Calculated properties

Nb5Cr (P4/mmm) was studied in r²SCAN, where its density of states N(E) averaged over approximately E_F ± 0.2 eV equals 1.267 states/eV per atom.
stannite Cu2ZnGeTe4 (-1.5% uniaxial strain along [100]) was studied in HISS, where its computed smallest valence-to-conduction band gap at the same k-point equals 0.908 eV, its strain energy per atom equals 0.913 meV atom⁻¹ and its σ (uniaxial, tension positive) equals -0.711 GPa.